DFT results

When the neutral V_Al defect (site 4 of 7) in Al7P4As3 (Cm) (42 atoms per supercell, pure elements as reference) is calculated with LDA (remark: doubtful: it includes the strain energy of another functional's geometry), the formation energy is 5.42 eV.

We ran HSE06 on the neutral K_i defect in K2AgCoH6 (P-3m1) (30 atoms per supercell, pure elements as reference) (remark: doubtful: it includes the strain energy of another functional's geometry) and found that its formation energy is 1.86 eV.

We ran PBEsol on the neutral N_i defect in Sc8CN3S3 (R-3m) (30 atoms per supercell, pure elements as reference) and found that its formation energy is -2.91 eV.

When the neutral V_Cu defect in PtNiCuAl (Pmmm) (32 atoms per supercell, pure elements as reference) is calculated with PBEsol, the formation energy is 1.57 eV.

We ran rVV10 on the neutral Pb_Bi defect in PbBi2S4 (R-3m) (28 atoms per supercell, pure elements as reference) and found that its formation energy is 0.39 eV.

We ran SevenNet-l3i5 (machine-learned potential) on a neutral Te vacancy (next to 3 Ga and 3 In) in InGeGaTe3 (P3m1) (24-atom cell, from the pure elements) and found that its formation energy is 1.02 eV.

When the neutral Pd_i defect in SrPd2InSi (P4/nmm) (30 atoms per supercell, pure elements as reference) is calculated with r²SCAN-L (remark: doubtful: it includes the strain energy of another functional's geometry), the formation energy is 0.98 eV.

We ran LDA on a neutral Cu interstitial in CuInTe2 (R3m) (28-atom cell, from the pure elements) (remark: doubtful: it includes the strain energy of another functional's geometry) and found that its formation energy is 0.73 eV.